| compound | symmetry | case | method | strain energy Es [meV atom⁻¹] | mean biaxial stress (tension positive) [GPa] |
|---|---|---|---|---|---|
| SnCdCu2Te2S2 | #42 | +3% biaxial strain in (001), no Poisson relaxation | r2SCAN | 16.50 | 3.222 |